First-principles data

α-cristobalite SiO2(101) with 4.9 single silanols per nm², etch step (*O)3Si(CH3) + Cl(g) → (*O)3Si(CH2•) + HCl(g) (Cl• taking H), 1.63 nm² cell / rev-vdW-DF2//r2SCAN+rVV10 (remark: not checked against measurements; the product is barely a minimum) / energy required to desorb the volatile reaction product: 0.35 eV
interstitial Ni atom in organosilicate glass (SiCOH) with one methyl per three Si atoms, defect charge 0, ensemble average over cells / r2SCAN+rVV10 on r2SCAN geometries (remark: not checked against measurements; the glass is a bond-switching model) / barrier to diffuse 10 Å from its lowest-energy site: 1.33 eV
a shorted capacitor of wurtzite Al0.67Sc0.33N (0001) on Pt(111) and under Nb-ended NbN(111), 8 cation planes thick, ordered alloy with zigzag chains of the rarer cation, fcc Pt and rock-salt NbN strained to fit the film, abrupt single-domain model, polarized away from the top interface, planes counted from the interface that the polarization points away from / r2SCAN+rVV10 (remark: not checked against measurements; the top electrode is strained by up to 5.0%) / avg. cation Bader charge, cation plane no. 7: 2.23 e / avg. cation Bader charge, cation plane no. 8: 2.18 e
beta-silicon nitride [P6₃/m], nearest-neighbor Mg_{Si}–Ti_{Si} pair, charge -1, spin 1/2, about C1 symmetry, nucleus: Si with 4 N at 1.72 to 1.74 Å, 1.74 Å from the atom with the most spin, the higher in isotropic coupling's size of 2 such / DD-PBE0 on HSE06 geometries (remark: the isotropic part lacks core polarization) / isotropic ²⁹Si hyperfine parameter A_iso: 28.9 MHz / A_dip(²⁹Si) (A∥ = A_iso + 2A_dip): 0.25 MHz
rocksalt magnesium oxide, Pt_{Mg}, charge -1, spin 1/2, about D4h symmetry, nucleus: Mg with 6 O at 2.09 to 2.13 Å, 2.95 Å from the atom with the most spin, mean of 4 alike / r2SCAN on HSE06 geometries (remark: the isotropic part lacks core polarization) / ²⁵Mg Fermi contact term a_iso: 0.64 MHz / ²⁵Mg axial hyperfine parameter b (A∥ = a + 2b): -0.14 MHz
baddeleyite-type hafnium oxide, nearest-neighbor Zr_{Hf}–Nᵢ pair, charge -1, on the O site with 3 Hf at 2.04 to 2.14 Å, atom: O with 1 N at 1.51 Å, 2 Hf at 2.10 to 2.30 Å and 1 Zr at 2.19 Å, 1.5 Å from the defect / PBEsol ΔSCF on r2SCAN geometries (remark: such values missed their lab check) / O 1s binding energy shift with respect to the corresponding site in the pristine bulk: 1.40 eV / ΔEB(O 1s) relative to the perfect-crystal O site average: 1.16 eV
cubic purple plague [Fm3̄m], La diffusing by the vacancy mechanism, Al-substitutional, in a pair with V_Al, rich limits at Δμi = 0 or zero vacancy formation energy, whichever is reached first, without other compounds / r²SCAN (remark: this method missed its lab check; an upper bound; diffusion in real samples may be far faster) / Q with thermal equilibrium vacancies (Au-rich limit): 0.77 eV / Q with thermal equilibrium vacancies (Al-rich limit): 1.49 eV
bilayer of GaSe-type Ga2SeTe (Se-Ga-Ga-Te from the bottom) in AbbA CaaC stacking, stacking listed bottom to top, anions in uppercase / HSE06-D3(BJ) on r2SCAN+rVV10 geometries (remark: not checked against measurements) / electrostatic potential step Δφ across the slab (vacuum above minus below): 677.9 mV
p(2×2)-O/Ir(111) (0.25 ML, fcc hollow), surface Ir atom (bonded to 9 Ir, and to Nb of the adsorbate; 1.3 Å below the adsorbate-free surface's top heavy atom) beside reacted NbCl5 (split into Cl4Nb (on Ir and O) and Cl (on Ir)), surface coverage 0.98 nm⁻² / r2SCAN ΔSCF on r2SCAN+rVV10 geometries (remark: its lab check passed, but had no case like this; other products may be lower) / Ir 4f7/2 BE (vs. EF, one-point calibration to experiment): 60.49 eV / iridium 4f7/2 core-electron binding energy shift (ΔCEBE) from the same level in the substrate: -0.31 eV / initial-state contribution to the Ir 4f7/2 core-level shift relative to the substrate peak: -0.44 eV / final-state contribution to the Ir 4f7/2 core-level shift relative to the substrate peak: 0.13 eV
MoO₂I₂_ads + BH₂_ads → MoO₂I_ads + BH₂I_ads over Mo(111) / harmonic transition-state theory on r2SCAN+rVV10//rev-vdW-DF2 (remark: the same calculation in rev-vdW-DF2 missed its lab check on barriers; a bond is so stretched that an adsorbate may be little more than its pieces; the path's real top is probably higher; only an estimate, as no saddle converged) / log10(kf/s⁻¹) at 200 °C, per site at unit coverages: -28.9 / log10(kf/s⁻¹) at 300 °C, per site at unit coverages: -21.2 / log10(kf/s⁻¹) at 400 °C, per site at unit coverages: -15.8
an O vacancy near the interface of SiO2 on the polar faces of Al0.25Ga0.75N, 3.6 Å into the amorphous SiO2 from interface 1, the metal face, (0001), of Al0.25Ga0.75N against SiO2, at a site bonded to 2 Si / HISS (remark: one site in one model; the same calculation in HSE06 missed its lab check) / effective U for charge state +1: 0.87 eV
O-substituted 2H-WSe₂ (P63/mmc, 1% of Se replaced, N_O = 3.2×10²⁰ cm⁻³), layered bulk crystal, periodic neutral dopants, pristine r2SCAN+rVV10 cell, no SOC / TASK on r2SCAN+rVV10 geometries (remark: the same calculation in HSE06 missed its lab check) / computed bandgap shift upon doping, measured between the host-like band edges: -0.005 eV
isolated Ti adatom at a close-packed step edge of V(110) / PBEsol (remark: the same calculation in r2SCAN+rVV10 missed its lab check on barriers) / upper-terrace surface diffusion activation energy, hop mechanism: 0.141 eV / step-edge diffusion barrier (hopping along the step's foot): 0.194 eV / Ea for step descent by hopping (initial state at the upper step edge): 1.151 eV / Schwoebel barrier for hopping over the step edge (descent saddle less terrace saddle): 1.124 eV / step-descent barrier by exchange, from the upper step edge: 0.374 eV / Schwoebel barrier for exchange at the step edge (descent saddle less terrace saddle): 0.348 eV
gas-phase protolysis MnCp2 + CH3CH2OH → Mn(CH3CH2O)Cp + CpH / r2SCAN-D4//ωB97X-D3(BJ) (remark: the same calculation in ωB97M-V missed its lab check on transition metals' reaction enthalpies; a ground state's spin is unsure) / ΔH_rxn at 298 K: 31.5 kJ/mol
the first transition state in the aqueous cleavage of the Si-Si bond of SiF-Si across the dimer of a nine-atom cage cut from Si(100) and capped with H (a cluster model of silicon) by water, 3 further explicit waters, in pure water, associative path; at this point: Si-O forms and H transfer / ωB97M-V/SMD//B3LYP-D4 / Wiberg bond index (WBI) for the Si-Si bond to the departing group: 0.78 / central Si atomic charge (IAO): 0.79 e / IAO partial charge of the leaving silicon atom: -0.07 e / Wiberg bond index of the forming Si–O bond: 0.50
alpha-alumina [R3̄c], nearest-neighbor Ga_{Al}–Hᵢ pair, total magnetic moment 1 μB for q = -2 and 0 μB for q = -3, metastable configuration at q = -2 / HISS (remark: it has rearranged away from the named sites; the pair isn't bound at some charges; such barriers missed their lab check, and real ones can be far lower) / classical electron capture barrier at charge -2 from the configuration coordinate diagram: 0.03 eV / Marcus-theory energy barrier to electron capture, initial charge -2: 0.03 eV